First-principles data

Calculations on O interstitial near the amorphous HfO<sub>2</sub>/amorphous InGa<sub>3</sub>Zn<sub>2</sub>O<sub>8</sub> interface (0.1 Å into the amorphous HfO2 from interface 2, bonded to 1 Hf + 2 O at charge +2, bonded to 2 Hf + 1 In at charge -2) with hybrid DFT (HSE06) (remark: one site in one model; not converged with the cell's size; this method missed its lab check) yield a defect level (0/-2) above E<sub>V</sub> of a-InGa<sub>3</sub>Zn<sub>2</sub>O<sub>8</sub> of 1.86 eV, an E<sub>c</sub> − E(0/-2), amorphous InGa<sub>3</sub>Zn<sub>2</sub>O<sub>8</sub> of 1.00 eV, a defect level (0/-2) above E<sub>V</sub> of a-HfO<sub>2</sub> of 1.79 eV and an E<sub>c</sub> − E(0/-2), amorphous HfO<sub>2</sub> of 3.76 eV. Calculations on substitutional nitrogen (N_O) near the interface in an amorphous Al<sub>2</sub>O<sub>3</sub>-on-InGa<sub>3</sub>Zn<sub>2</sub>O<sub>8</sub> stack, both layers amorphous (2.5 Å into the amorphous InGa3Zn2O8 from interface 1, at a site bonded to 2 Ga + 2 Zn) with HISS (remark: one site in one model; a metastable level in HSE06; the same calculation in HSE06 missed its lab check) yield a defect level (0/-1) above E<sub>V</sub> of a-InGa<sub>3</sub>Zn<sub>2</sub>O<sub>8</sub> of 2.29 eV.